{"formula": "Ca2O4Si (001) surface", "sg": "C2/c", "case": "11.9 Å slab", "xc": "HSE", "mean distance to the closest neighbouring atom [angstrom]": 1.823, "film thickness t from the outermost nuclear positions [angstrom]": 10.90, "shortest interatomic distance [angstrom]": 1.623}
{"formula": "Cu3Sr (11-20) surface", "sg": "R-3m", "case": "8.3 Å slab", "xc": "r²SCAN", "mean distance to the closest neighbouring atom [angstrom]": 2.545, "film thickness t from the outermost nuclear positions [angstrom]": 6.583, "shortest interatomic distance [angstrom]": 2.390}
{"formula": "AlCuNiZr (11-20) surface", "sg": "P-6m2", "case": "10.3 Å slab", "xc": "r²SCAN", "mean distance to the closest neighbouring atom [angstrom]": 2.499, "film thickness t from the outermost nuclear positions [angstrom]": 8.349, "shortest interatomic distance [angstrom]": 2.383}
{"formula": "Sn (110) surface", "sg": "Pa-3", "case": "4.2 Å slab", "xc": "GGA-PBEsol", "mean distance to the closest neighbouring atom [angstrom]": 3.102, "film thickness t from the outermost nuclear positions [angstrom]": 2.815, "shortest interatomic distance [angstrom]": 3.102}
{"formula": "Co2NiRu (11-20) surface", "sg": "P-6m2", "case": "7.7 Å slab", "xc": "r²SCAN", "mean distance to the closest neighbouring atom [angstrom]": 2.415, "film thickness t from the outermost nuclear positions [angstrom]": 6.501, "shortest interatomic distance [angstrom]": 2.355}
{"formula": "AuSe3SrY (010) surface", "sg": "P2_1/m", "case": "8.2 Å slab", "xc": "HSE", "mean distance to the closest neighbouring atom [angstrom]": 2.642, "film thickness t from the outermost nuclear positions [angstrom]": 7.088, "shortest interatomic distance [angstrom]": 2.442}
{"formula": "B19 MoRh (100) surface", "sg": "Pmma", "case": "6.6 Å slab", "xc": "GGA-PBEsol", "mean distance to the closest neighbouring atom [angstrom]": 2.625, "film thickness t from the outermost nuclear positions [angstrom]": 4.292, "shortest interatomic distance [angstrom]": 2.609}
{"formula": "ZrSn2S4Se2", "sg": "C2/m", "case": "sheet, 1 layer", "xc": "HSE06+D3", "mean distance to the closest neighbouring atom [angstrom]": 2.587, "thickness excluding van der Waals radii [angstrom]": 3.161, "lattice parameter a [angstrom]": 3.703, "lattice parameter b [angstrom]": 19.36}
{"formula": "AgBaInP2 (100) surface", "sg": "C2/m", "case": "12.9 Å slab", "xc": "HSE", "mean distance to the closest neighbouring atom [angstrom]": 2.678, "film thickness t from the outermost nuclear positions [angstrom]": 10.46, "shortest interatomic distance [angstrom]": 2.538}
{"formula": "Co5Ir (010) surface", "sg": "Cm", "case": "5.1 Å slab", "xc": "GGA-PBEsol", "mean distance to the closest neighbouring atom [angstrom]": 2.376, "film thickness t from the outermost nuclear positions [angstrom]": 3.811, "shortest interatomic distance [angstrom]": 2.327}
{"formula": "RhTi3 (001) surface", "sg": "Cmcm", "case": "4.4 Å slab", "xc": "r²SCAN", "mean distance to the closest neighbouring atom [angstrom]": 2.501, "film thickness t from the outermost nuclear positions [angstrom]": 2.127, "shortest interatomic distance [angstrom]": 2.458}
{"formula": "FeMo2O8Rb (10-10) surface", "sg": "P-3", "case": "14.8 Å slab", "xc": "GGA-PBEsol", "remark": "not the ground state", "mean distance to the closest neighbouring atom [angstrom]": 1.838, "film thickness t from the outermost nuclear positions [angstrom]": 13.13, "shortest interatomic distance [angstrom]": 1.627}
{"formula": "Ca2O6RhRu (110) surface", "sg": "C2/m", "case": "5.9 Å slab", "xc": "GGA-PBEsol", "mean distance to the closest neighbouring atom [angstrom]": 1.950, "film thickness t from the outermost nuclear positions [angstrom]": 5.209, "shortest interatomic distance [angstrom]": 1.803}
{"formula": "NbNi8", "case": "(100) film, about 11 Å thick ({110} on the underlying cubic axes), with Pd for the outermost Ni", "xc": "GGA-PBEsol", "mean distance to the closest neighbouring atom [angstrom]": 2.459, "thickness excluding van der Waals radii [angstrom]": 10.39, "minimum distance d_min from a substitution site to any atom in the rest of the slab [angstrom]": 2.562}
{"formula": "Ag4HfZn5 (110) surface", "sg": "P4/mmm", "case": "6.5 Å slab", "xc": "r²SCAN", "mean distance to the closest neighbouring atom [angstrom]": 2.716, "film thickness t from the outermost nuclear positions [angstrom]": 4.606, "shortest interatomic distance [angstrom]": 2.673}
{"formula": "Cd4S5Zn", "case": "(010) slab, thickness ≈ 10 Å, indexed as {110} in the underlying cubic cell, O substituted for the outermost S", "xc": "GGA-PBEsol", "mean distance to the closest neighbouring atom [angstrom]": 2.238, "thickness excluding van der Waals radii [angstrom]": 7.212, "minimum distance d_min from a substitution site to any atom in the rest of the slab [angstrom]": 2.145}